First-principles data

With r²SCAN ΔSCF on r²SCAN+rVV10 geometries, we obtain for a C atom (bonded to 3 H and Pt; one of 2 alike) of intact adsorbed Pt(MeCp)Me3 on clean W(110) (coverage 0.88 × 10¹⁴ cm⁻²) (remark: its lab check passed, but had no case like this; partly dissociated, with a bond stretched by over 18%; at best metastable, as a reacted form is lower) a C 1s binding energy (referenced to the Fermi level, calibrated to one measured line) of 283.04 eV. Calculations on a C atom (in C6H10; bonded to 2 C, and to Si of the surface) of reacted 3-hexyne (turned into C7H13 (with CH3 from the slab, on Si)) on amorphous SiO2 bearing 2.1 trimethylsiloxy (OSiMe3) groups and 2.1 OH per nm² (coverage 0.69 × 10¹⁴ cm⁻²) with r²SCAN ΔSCF on r²SCAN+rVV10 geometries (remark: its lab check passed, but had no case like this; one small patch, and a learned potential made the glass; the surface is metastable, as it has a lower form; other products may be lower) yield a BE(C 1s) relative to E_vac of the surface prior to adsorption (single-line experimental calibration) of 288.28 eV. With RPBE ΔSCF on r²SCAN+rVV10 geometries, we obtain for a C atom (bonded to 2 H, N and C; C-N 1.46 Å, C-C 1.53 Å; one of 5 alike) of intact adsorbed Hf(NEt2)4 on Ru(0001), with a quarter layer of O in hcp hollows (2×2) (coverage 0.57 per nm²) (remark: its lab check passed, but had no case like this; a charge-transfer final state, so the main line may lie higher) a C 1s binding energy (referenced to the Fermi level, calibrated to one measured line) of 285.48 eV. Calculations on a C atom (in C5HF6O2; bonded to O and 2 C; one of 2 alike) of reacted hexafluoroacetylacetone (enol) (split into C5HF6O2 (on Zn) and H (on O)) on clean wurtzite ZnO(10-10) (coverage 0.75 × 10¹⁴ cm⁻²) with HSE06 ΔSCF on r²SCAN+rVV10 geometries (remark: its lab check passed, but had no case like this; other products may be lower; less sure, as electrons probably drifted into a level that the hole pulls down) yield a BE(C 1s) relative to E_vac of the surface prior to adsorption (single-line experimental calibration) of 292.79 eV. With PBEsol ΔSCF on r²SCAN+rVV10 geometries, we obtain for a C atom (in C5H2F6O2; bonded to H and 2 C) of reacted hexafluoroacetylacetone (enol) (inserted into a surface Si-Si bond) on Si(100)-(2×1) with two F atoms per dimer, one at each end (coverage 0.85 × 10¹⁴ cm⁻²) (remark: its lab check passed, but had no case like this; other products may be lower) a BE(C 1s) relative to E_vac of the surface prior to adsorption (single-line experimental calibration) of 290.39 eV. Calculations on a C atom (in C6H14O3V; bonded to 3 H and C; one of 4 alike) of the adsorbed product of the step N-H* + VO(OiPr)3 → N-VO(OiPr)2* + iPrOH on β-Si3N4(0001) termination carrying 6.0 NH2 + 6.0 NH per nm² (coverage 0.67 × 10¹⁴ cm⁻²) with r²SCAN ΔSCF on r²SCAN+rVV10 geometries (remark: its lab check passed, but had no case like this; the product may have lower forms) yield a BE(C 1s) relative to E_vac of the surface prior to adsorption (single-line experimental calibration) of 289.24 eV. With HSE06 ΔSCF on r²SCAN+rVV10 geometries, we obtain for a C atom (bonded to 3 H and N; one of 8 alike) of intact adsorbed Sn(NMe2)4 on hydroxylated monoclinic ZrO2 (-111) facet with 4.5 μ-OH groups per nm² (coverage 0.75 × 10¹⁴ cm⁻²) (remark: its lab check passed, but had no case like this; a bond of the surface opens) a BE(C 1s) relative to E_vac of the surface prior to adsorption (single-line experimental calibration) of 289.80 eV. With HSE06 ΔSCF on r²SCAN+rVV10 geometries, we obtain for a C atom (bonded to H and 2 C; one of 3 alike) of intact adsorbed pyridine on Si0.5Ge0.5(100)-(2×1) with the dangling bond of every dimer atom saturated by one Cl (coverage 0.82 × 10¹⁴ cm⁻²) (remark: one random arrangement of the alloy; a bond of the surface opens; less sure, as electrons probably drifted into a level that the hole pulls down) a BE(C 1s) relative to E_vac of the surface prior to adsorption (single-line experimental calibration) of 291.43 eV. Calculations on a C atom (bonded to 2 H, N and C; one of 2 alike) of intact adsorbed HNEt2 on bare Mo(110) (coverage 0.89 per nm²) with RPBE ΔSCF on r²SCAN+rVV10 geometries (remark: its lab check passed, but had no case like this) yield a C 1s binding energy (referenced to the Fermi level, calibrated to one measured line) of 286.01 eV. Calculations on a C atom (in C9H23HfN3; bonded to 3 H and N; one of 3 alike) of the adsorbed product of the step O-Hf(NEtMe)3* + O → O-Hf(NEtMe)2(NMeCHMe)* + OH (earlier: Hf(NEtMe)4 binds at O-H and loses NEtMe as HNEtMe) on hydroxylated monoclinic HfO2 (-111) facet with 2.3 terminal OH and 2.3 μ-OH groups per nm² (coverage 0.76 × 10¹⁴ cm⁻²) with r²SCAN ΔSCF on r²SCAN+rVV10 geometries (remark: its lab check passed, but had no case like this; the product may have lower forms) yield a BE(C 1s) relative to E_vac of the surface prior to adsorption (single-line experimental calibration) of 290.22 eV. With r²SCAN ΔSCF on r²SCAN+rVV10 geometries, we obtain for a C atom (bonded to 3 H and Si) of intact adsorbed SiMeCl3 on clean Rh(111) (coverage 1.01 × 10¹⁴ cm⁻²) (remark: its lab check passed, but had no case like this; at best metastable, as a reacted form is lower) a C 1s binding energy (referenced to the Fermi level, calibrated to one measured line) of 284.62 eV. Calculations on a C atom (in C4H10Ga; bonded to 3 H and C; 3.0 Å above the adsorbate-free surface's top heavy atom) of reacted GaEt3 (split into C4H10Ga (on O) and C2H5 (on Ga)) on β-Ga2O3 (010) surface without adsorbates (coverage 0.73 × 10¹⁴ cm⁻²) with r²SCAN ΔSCF on r²SCAN+rVV10 geometries (remark: its lab check passed, but had no case like this; the surface is metastable, as it has a lower form; other products may be lower) yield a BE(C 1s) relative to E_vac of the surface prior to adsorption (single-line experimental calibration) of 290.74 eV. Calculations on a C atom (in a molecule with no bond to the surface; bonded to 2 F and 2 C; one of 4 alike) of intact adsorbed octafluorocyclobutane on amorphous Al2O3 with 7.2 OH per nm² (coverage 0.90 per nm²) with HSE06 ΔSCF on r²SCAN+rVV10 geometries (remark: its lab check passed, but had no case like this; one small patch, and a learned potential made the glass; the surface is metastable, as it has a lower form; a bond of the surface opens) yield a BE(C 1s) relative to E_vac of the surface prior to adsorption (single-line experimental calibration) of 296.46 eV. Calculations on a C atom (bonded to 3 H and O; one of 4 alike) of intact adsorbed Ti(OMe)4 on bare (010) surface of NiSi (space group Pnma, b < a and b < c) (coverage 0.89 × 10¹⁴ cm⁻²) with r²SCAN ΔSCF on r²SCAN+rVV10 geometries (remark: its lab check passed, but had no case like this; the thin slab distorts; the surface is metastable, as it has a lower form; partly dissociated, with a bond stretched by over 18%) yield a C 1s binding energy (referenced to the Fermi level, calibrated to one measured line) of 286.84 eV. With r²SCAN ΔSCF on r²SCAN+rVV10 geometries, we obtain for a C atom (bonded to H and 2 C, and to Pt of the surface) of intact adsorbed acetylacetone (enol) on bare Pt(111) (coverage 0.94 per nm²) (remark: its lab check passed, but had no case like this) a C 1s binding energy (referenced to the Fermi level, calibrated to one measured line) of 284.07 eV. Calculations on a C atom (bonded to 2 H, C and Al, and to Ga of the surface) of intact adsorbed AlEt3 on clean GaN(10-10) (coverage 1.01 × 10¹⁴ cm⁻²) with HSE06 ΔSCF on r²SCAN+rVV10 geometries (remark: its lab check passed, but had no case like this; at best metastable, as a reacted form is lower) yield a BE(C 1s) relative to E_vac of the surface prior to adsorption (single-line experimental calibration) of 289.35 eV. With RPBE ΔSCF on r²SCAN+rVV10 geometries, we obtain for a C atom (in C9H17N2Zr; bonded to 3 H and N; one of 4 alike) of the adsorbed product of the step ZrCp(NMe2)3 → Zr(C5H5)(NMe2)2* + NMe2* on clean TiN(100) (coverage 0.86 × 10¹⁴ cm⁻²) (remark: its lab check passed, but had no case like this; the program warned about the relaxation's electronic state; the product may have lower forms; the hole is probably overscreened in this small cell) a C 1s binding energy (referenced to the Fermi level, calibrated to one measured line) of 286.36 eV. Calculations on a C atom (bonded to 3 H and Al; C-Al 1.95 Å) of intact adsorbed AlMe2Cl on pristine (101) facet of anatase TiO2 (coverage 0.86 × 10¹⁴ cm⁻²) with r²SCAN ΔSCF on r²SCAN+rVV10 geometries (remark: its lab check passed, but had no case like this) yield a BE(C 1s) relative to E_vac of the surface prior to adsorption (single-line experimental calibration) of 288.27 eV. Calculations on a C atom (in C5H4; bonded to H and 2 C, and to Cu of the surface; one of 4 alike) of the adsorbed product of the step C5H5* → C5H4* + H* (earlier: Cp is adsorbed alone) on clean Cu(111) (coverage 1.14 × 10¹⁴ cm⁻²) with RPBE ΔSCF on r²SCAN+rVV10 geometries (remark: its lab check passed, but had no case like this; the product may have lower forms) yield a C 1s binding energy (referenced to the Fermi level, calibrated to one measured line) of 283.63 eV. With r²SCAN ΔSCF on r²SCAN+rVV10 geometries, we obtain for a C atom (bonded to 2 H and 2 C; 2.7 Å above the adsorbate-free surface's top heavy atom) of intact adsorbed Ru(EtCp)2 on TaN(100) (cubic, clean, distorted) (coverage 0.65 × 10¹⁴ cm⁻²) (remark: its lab check passed, but had no case like this; the thin slab distorts; the surface is metastable, as it has a lower form; a lower magnetic state wasn't used; partly dissociated, with a bond stretched by over 18%; the slab is probably too thin, so it may be 0.4 eV off; a bond of the surface opens) a C 1s binding energy (referenced to the Fermi level, calibrated to one measured line) of 285.65 eV.